DFT results

1. rhombohedral ZnCo4Si3 (R3, rhombohedral): r2SCAN signed spin polarisation of the current (majority +, minority −) 58 %, lowest plasma frequency ωp along any direction 1.36 eV, maximum directional plasma frequency ωp,max 1.55 eV, ρ0λ 58.6 10⁻¹⁶ Ω m², (ρλ)_min (best transport axis) 45.6 10⁻¹⁶ Ω m², ρ0λ along the worst transport axis 68.2 10⁻¹⁶ Ω m²
2. Zn4MnSe4S (Imm2): r2SCAN theoretical density 4.90 g/cm^3, formation energy with respect to competing phases 13 meV atom⁻¹, energy of cohesion 3.11 eV per atom
3. monoclinic GeVO5P (P21/c, monoclinic): r²SCAN+U magnetization M 0.00 μ_B/atom
4. cubic Nd6PrSe8 (Fm-3m, cubic): r²SCAN+rVV10 (remark: 4f moments left out) magnetization M 0.00 μ_B/atom
5. tetragonal ordered Mg0.25Hg0.25Zn0.5S (I-42m, tetragonal): r2SCAN BTE-calculated LTC along the a axis at 300 K using r2SCAN 3.92 W/(m·K), b-axis κl at T = 300 K obtained by solving the BTE with the r²SCAN functional 3.92 W/(m·K), κph ∥ c (300 K, BTE, r2SCAN) 3.16 W/(m·K), phonon mean free path at 50% cumulative lattice thermal conductivity at 300 K (BTE, r2SCAN) 92.4 nm, mean κ_lat at 300 K with no phonon–isotope scattering (r2SCAN phonon BTE) 3.75 W/(m·K), four-phonon (4ph) share of scattering among the phonons responsible for heat transport at 300 K from the Peierls–Boltzmann equation in r2SCAN 25.0 %
6. monoclinic NiTi2O10P2 (P21/c, monoclinic): r²SCAN+U (remark: the magnetic order is undecided) magnetization M 0.13 μ_B/atom
7. hexagonal Ru3W (P-6m2, hexagonal): r²SCAN+rVV10 shear modulus of elasticity 150 GPa, elastic modulus (E) 392 GPa
8. orthorhombic Mn2Co2MgO8 (Imm2, orthorhombic): r2SCAN E_form -1.90 eV per atom